Computed values

According to LDA on r2SCAN+rVV10 geometries, a free-standing (112) film of 8 cation layers cut from tetragonal (P42/nmc) HfO2 (indexed on a 3.6 × 3.6 × 5.2 Å cell, with 1 H2O taken up on each face per 36 Å² cell) (remark: the same calculation in r2SCAN+rVV10 missed its lab check; the bare film is only metastable; it may have no barrier to the lower form; only metastable) has an energy change from the bare film (per H2O taken up, negative if favorable) of -2.636 eV.

At the r2SCAN ΔSCF on r2SCAN+rVV10 geometries level, a surface N atom (bonded to H and 3 Ga; level with the adsorbate-free surface's top heavy atom) beside reacted HCOOH (split into CHO2 (on Ga) and H (on N)) on bare GaN(10-10) (coverage 1.01 per nm²) (remark: its lab check passed, but had no case like this; other products may be lower) shows a core-level N 1s binding energy (from the vacuum level of the adsorbate-free surface, calibrated to one measured line) of 403.14 eV, a core-level N 1s binding-energy shift (relative to the substrate's own line) of 1.35 eV, an initial-state part of the N 1s shift (relative to the substrate's own line) of 0.75 eV and a final-state (screening) part of the N 1s shift (relative to the substrate's own line) of 0.60 eV.

At the LAK on r2SCAN geometries level, an O atom (bonded to 2 Ga and 2 Zn; 3.47 Å from the defect) at an O vacancy holding one H (charge +1; as H on metal; the missing O was bonded to 1 Ga and 3 Zn; nearest metals Zn at 1.8 Å, Zn at 1.8 Å, Zn at 2.7 Å, Zn at 2.9 Å and Ga at 2.9 Å) in amorphous indium gallium zinc oxide with an atomic ratio of In:Ga:Zn = 1:3:6 (remark: such values missed their lab check; a learned potential made the glass; includes a lasting rearrangement of the glass) shows a quadrupole coupling C_Q of ¹⁷O of 1.14 MHz.

According to TASK, an N vacancy with added F near the interface of SiO2 on the polar faces of GaN (5.9 Å inside GaN from interface 2, SiO2/GaN on the (000-1) N face) (remark: one site in one model; the same calculation in HSE06 missed its lab check) has a transition level above valence band of GaN (+2/0) of 2.40 eV.

According to r²SCAN, a Zn atom (bonded to 4 O; 2.88 Å from the defect) at interstitial H (charge +1; as a hydroxyl; nearest metals Zn at 2.4 Å, Zn at 2.5 Å, Zn at 2.5 Å, Zn at 2.6 Å and Zn at 2.6 Å) in amorphous Ga-Zn mixed oxide with a molar Ga-to-Zn ratio of 1:5 (remark: not checked against measurements; a learned potential made the glass; without the cell's charged background, about 0.2 eV higher per unit of positive charge; with the core hole its sign may differ) has an initial-state Zn 1s binding-energy shift (relative to its element's mean in the defect-free film) of -0.24 eV and an initial-state Zn 1s binding-energy shift (relative to the same atom without the defect) of -0.07 eV.

According to HSE06, an N vacancy with added O near the interface of HfO2 on GaN(0001) (1.5 Å into the GaN from interface 1, the Ga face, (0001), of GaN against HfO2) (remark: one site in one model; this method missed its lab check) has an isotropic Ga-69 hyperfine coupling of the atom with the most spin (charge state 0) of 1455.7 MHz.

At the optB86b-vdW on r2SCAN geometries level, Va_{Ru} migration in ruthenium monoaluminide (Pm-3m, no. 221) (self-diffusion) (remark: not checked against measurements; activation energies built on it missed their lab check) shows a migration barrier (in all three dimensions) of 2.12 eV.

According to ωB97X-D3(BJ), the transition state of the gas-phase reaction Hf(CH3O)(MeCp)2(CH3) + HOSiH2OSiH2OH → Hf(OSiH2OSiH2OH)(CH3O)(MeCp)(CH3) + MeCpH (singlet path, step 2 of 2; path: direct proton transfer from the second OH; second reactant: a molecular model of a pair of neighbouring silanols; surface modeled: silica; MeCpH: 1-methylcyclopentadiene) has a Hf-O distance (bond that the reaction forms) of 2.27 Å, a Hf-O Mayer bond order (bond that the reaction forms) of 0.41, a H-C distance (bond that the reaction forms) of 1.10 Å, a H-C Mayer bond order (bond that the reaction forms) of 0.91, a H-O distance (bond that the reaction forms) of 1.22 Å and a H-O Mayer bond order (bond that the reaction forms) of 0.45.

According to r2SCAN-D4//ωB97X-D3(BJ), the gas-phase ligand exchange NiH(tmeda)Cl + BH3 → NiH2(tmeda) + BH2Cl (tmeda: tetramethylethylenediamine) (remark: not checked against measurements; a ground state's spin is unsure) has a reaction enthalpy at 298 K of 21.4 kJ/mol.

At the HSE06 level, interstitial O near the interface of orthorhombic HfO2(100) on amorphous SiO2 (0.5 Å into the amorphous SiO2 from interface 1, bonded to 1 Hf + 1 O at charge +1, bonded to 1 Hf + 1 Si at charge -2) (remark: one site in one model; this method missed its lab check) shows an effective correlation energy U (charge 0) of 0.39 eV and an effective correlation energy U (charge -1) of -0.94 eV.

At the PBEsol level, polar orthorhombic (Pca21) Hf0.5Zr0.5O2 with Mg on 6.25% of the cation sites and compensating vacancies on 3.12% of the O sites ((111) film, +2% biaxial strain, Hf15Zr15Mg2O62 SQS cell, homogeneous polarization switching via the tetragonal phase) (remark: the same calculation in r2SCAN+rVV10 missed its lab check; the tetragonal structure is distorted; real films switch at far lower fields) shows an intrinsic coercive field from the path's steepest slope (forward) of 7.7 MV/cm and an intrinsic coercive field from the path's steepest slope (backward) of 9.2 MV/cm.

According to HSE06 + one-dimensional multiphonon theory, a nearest-neighbor N_{i}–O_{i} pair in diamond cubic elemental silicon (total magnetic moment 0 μB for q = +1 and 1 μB for q = 0) (remark: one charge is never the lowest (negative U); one vibration describes it poorly; such values missed their lab check badly, and real capture can be far faster) has a direct multiphonon capture cross-section at 300 K (hole capture at charge 0) of 3.5e-18 cm², a direct multiphonon capture cross-section at 150 K (hole capture at charge 0) of 5.6e-19 cm², a direct multiphonon capture cross-section at 450 K (hole capture at charge 0) of 1.4e-17 cm², a direct multiphonon capture coefficient at 300 K (hole capture at charge 0) of 5.5e-11 cm³/s and an activation energy of the capture cross-section near 300 K (hole capture at charge 0) of 0.08 eV.

At the ωB97X-D3(BJ) level, the transition state of the gas-phase abstraction Rh(EtCp)(cod) + CH3 → Rh(cyclo[C(CH2CH2)CHCHCHCH])(cod) + CH4 (doublet path; cod: 1,5-cyclooctadiene) shows a C-H distance (breaking bond) of 1.32 Å, a C-H Mayer bond order (breaking bond) of 0.53, a C-H distance (forming bond) of 1.37 Å and a C-H Mayer bond order (forming bond) of 0.54.

At the HSE06 on r2SCAN geometries level, an O atom (bonded to 1 In and 2 Ga; 1.65 Å from the defect) at an O vacancy (charge +2; the missing O was bonded to 3 Ga; nearest metals Ga at 1.6 Å, Ga at 2.0 Å, Ga at 2.1 Å, In at 2.9 Å and Ga at 3.6 Å) in amorphous In-Ga mixed oxide with a molar In-to-Ga ratio of 1:5 (remark: such values missed their lab check; a learned potential made the glass) shows a quadrupole coupling C_Q of ¹⁷O of 5.88 MHz.

According to PW6B95-D3(BJ)//ωB97X-D3(BJ), the gas-phase insertion SiHCl3 + GeH2 → GeH2ClSiHCl2 (remark: the same calculation in ωB97M-V missed its lab check on activation energies) has an activation enthalpy at 298 K (from separated reactants, singlet path) of -1.8 kJ/mol.

According to r2SCAN molecular dynamics, one impact of a neutral 50 eV Ar atom on free-standing SLG (impact at 75° to the surface normal on a slab at 0 K, incoming line at perpendicular distances of 1.77 and 1.39 Å from two uppermost C atoms, depth positive below the highest host atom and negative above) (remark: one trajectory, not a mean) has a kinetic energy of the slab (at 25.9 fs) of 0.03 eV, a kinetic energy of the slab (at 30.1 fs) of 0.08 eV, a kinetic energy of the slab (at 50.7 fs) of 1.58 eV, a kinetic energy of the slab (at 69.2 fs) of 2.56 eV, a kinetic energy of the slab (at 91.2 fs) of 2.67 eV and a kinetic energy of the slab (at 113.1 fs) of 2.48 eV.